Computed values

Calculations on Y<sub>4</sub>CaSb<sub>4</sub>Te [#139] with r2SCAN yield a density of 5.52 g/cm³, an energy above competing phases of 22 meV/atom, a cohesive energy of 4.58 eV/atom and a states at Fermi level of 0.08 per eV per atom.
Calculations on Mo<sub>3</sub>Ni<sub>2</sub>Na<sub>2</sub>O<sub>12</sub> [#33] with r²SCAN+U yield a density of 4.23 g/cm³.
With r2SCAN, we obtain for Al<sub>2</sub>PI<sub>3</sub> [#122] a density of 3.95 g/cm³, an energy above competing phases of 60 meV/atom and a cohesive energy of 3.09 eV/atom.
Calculations on SiCH2 [P3m1] with r2SCAN yield a density of 1.66 g/cm³, an energy above competing phases of 60 meV/atom and a cohesive energy of 4.42 eV/atom.
With r2SCAN, we obtain for GaNi<sub>4</sub>Si<sub>7</sub> [#121] a density of 5.30 g/cm³, an energy above competing phases of -13 meV/atom, a cohesive energy of 4.89 eV/atom and a states at Fermi level of 0.20 per eV per atom.
Calculations on ScCdYTe<sub>4</sub> [#74] with r²SCAN+rVV10 yield a density of 5.38 g/cm³, an energy above competing phases of 22 meV/atom and a cohesive energy of 4.09 eV/atom.
Calculations on Al<sub>2</sub>In<sub>3</sub>F<sub>9</sub> [#176] with r²SCAN+rVV10 yield a density of 3.41 g/cm³, an energy above competing phases of 103 meV/atom and a cohesive energy of 4.60 eV/atom.
With r2SCAN, we obtain for Cu<sub>2</sub>SiO<sub>3</sub> [#147] a density of 2.82 g/cm³, an energy above competing phases of 152 meV/atom and a cohesive energy of 5.11 eV/atom.
Calculations on NbP [I41md] with r2SCAN yield a density of 6.44 g/cm³, an energy above competing phases of -166 meV/atom, a cohesive energy of 6.02 eV/atom and a states at Fermi level of 0.05 per eV per atom. In the lab, it shows a density of 6.5 g/cm³ (tetragonal, 298 K).
With r2SCAN, we obtain for Au<sub>5</sub>Sr [#191] a density of 13.93 g/cm³, an energy above competing phases of -36 meV/atom, a cohesive energy of 3.64 eV/atom and a states at Fermi level of 0.34 per eV per atom.
Calculations on LaGeTaO<sub>6</sub> [#149] with r2SCAN yield a density of 6.80 g/cm³, an energy above competing phases of 37 meV/atom and a cohesive energy of 6.56 eV/atom.
With r²SCAN+rVV10, we obtain for Ra3SnSi3Se [Pnma] a density of 5.72 g/cm³, an energy above competing phases of 68 meV/atom and a cohesive energy of 4.04 eV/atom.
With r²SCAN+rVV10, we obtain for rock-salt hafnium nitride a density of 13.90 g/cm³, a cohesive energy of 7.76 eV/atom and a states at Fermi level of 0.294 per eV per atom. As measured, it has a density of 13.94 g/cm³ (fcc) and a cohesive energy of 8.03 eV per atom (NaCl type).
Calculations on potassium tetratungstate [#147] with r²SCAN+rVV10 yield a density of 6.24 g/cm³, an energy above competing phases of -5 meV/atom and a cohesive energy of 6.21 eV/atom.
With r2SCAN, we obtain for NaAlSiO4 [I-4] a density of 2.56 g/cm³, an energy above competing phases of 26 meV/atom and a cohesive energy of 5.90 eV/atom. In experiments on NaAlSiO4 (carnegieite (triclinic)), the density is 2.51 g/cm³.
Calculations on lanthanum copper oxytelluride [#129] with r2SCAN yield a density of 7.02 g/cm³, an energy above competing phases of 9 meV/atom and a cohesive energy of 5.32 eV/atom.
Calculations on Ti<sub>12</sub>Zr<sub>6</sub>PtPb<sub>17</sub>O<sub>54</sub> [#6] with r2SCAN yield a density of 7.71 g/cm³ and a cohesive energy of 5.84 eV/atom.
Calculations on GaCo<sub>2</sub>Ge [#225] with r2SCAN yield a density of 9.17 g/cm³, an energy above competing phases of 87 meV/atom, a cohesive energy of 4.10 eV/atom and a states at Fermi level of 0.31 per eV per atom.
With r2SCAN, we obtain for Zn<sub>2</sub>CoTi [#216] a density of 7.37 g/cm³, a cohesive energy of 3.29 eV/atom and a states at Fermi level of 0.411 per eV per atom.
With r2SCAN, we obtain for AlFe<sub>4</sub>Ti<sub>2</sub>Sb [#123] a density of 7.69 g/cm³, an energy above competing phases of 80 meV/atom and a cohesive energy of 4.50 eV/atom.
Calculations on rock-salt yttrium arsenide with r²SCAN+rVV10 yield a density of 5.56 g/cm³, a cohesive energy of 5.53 eV/atom and a states at Fermi level of 0.08 per eV per atom. In experiments on it, the density is 5.59 g/cm³ (cubic) and the cohesive energy is 1043 kJ/mol, or 5.405 eV per atom (heats of formation).
Calculations on moganite (SiO2) [C2/c] with PBEsol yield a density of 2.55 g/cm³. When SiO2 (amorphous, fused quartz glass) is measured, the density is 2.2 g/cm³ (293 K).
Calculations on Pt<sub>2</sub>FeV [#123] with r2SCAN yield a density of 14.60 g/cm³, an energy above competing phases of 11 meV/atom, a cohesive energy of 5.71 eV/atom and a states at Fermi level of 0.41 per eV per atom.
Calculations on BaKSiTe<sub>3</sub> [#12] with r2SCAN yield a density of 3.88 g/cm³, an energy above competing phases of 16 meV/atom and a cohesive energy of 3.52 eV/atom.
With r2SCAN, we obtain for Pa<sub>2</sub>N<sub>3</sub>F [#132] a density of 10.64 g/cm³, an energy above competing phases of 41 meV/atom and a cohesive energy of 7.10 eV/atom.
With r2SCAN, we obtain for Ga<sub>2</sub>Fe<sub>3</sub> [#123] a density of 8.09 g/cm³, an energy above competing phases of 18 meV/atom, a cohesive energy of 4.04 eV/atom and a states at Fermi level of 0.38 per eV per atom.
With r²SCAN+U, we obtain for gallium molybdate [#13] a density of 5.46 g/cm³ and an energy above competing phases of 36 meV/atom.
With r2SCAN, we obtain for Lu<sub>2</sub>O<sub>2</sub>Te [#38] a density of 8.81 g/cm³, an energy above competing phases of 29 meV/atom and a cohesive energy of 6.46 eV/atom.
With r²SCAN+rVV10, we obtain for Ba2Sr2Sn3O10 [Cmce] a density of 6.60 g/cm³, an energy above competing phases of 1 meV/atom and a cohesive energy of 5.40 eV/atom.
Calculations on Ni(BF4)F [C2/c] with r²SCAN+U+rVV10 yield a density of 3.35 g/cm³ and an energy above competing phases of -5 meV/atom.
With r2SCAN, we obtain for CdSeS [#198] a density of 5.38 g/cm³, an energy above competing phases of 77 meV/atom and a cohesive energy of 2.64 eV/atom.
With r2SCAN, we obtain for hafnium diphosphide [#62] a density of 8.11 g/cm³, an energy above competing phases of 6 meV/atom, a cohesive energy of 5.39 eV/atom and a states at Fermi level of 0.11 per eV per atom. When HfP2 (Pnma) is measured, the density is 8.165 g/cm³ (X-ray).